Simulation summary

r2SCAN molecular dynamics predicts that the recoil ejection of O from the surface of fluorinated anatase TiO2(001), with 4.7 terminal F per nm² (O atom 1.90 Å below the topmost atom, with 3 O-Ti bonds to the surface, 13.44 eV recoil along the outward surface normal, 1.28 nm² cell, 0 K, single trajectory) has a force pulling the O back (at 4.3 fs) of 3.64 eV/Å, a force pulling the O back (at 8.93 fs) of 5.82 eV/Å, a force pulling the O back (at 13.35 fs) of 6.54 eV/Å, a force pulling the O back (at 19.82 fs) of 3.25 eV/Å, a force pulling the O back (at 27.53 fs) of 2.72 eV/Å and a force pulling the O back (at 36.82 fs) of 1.94 eV/Å.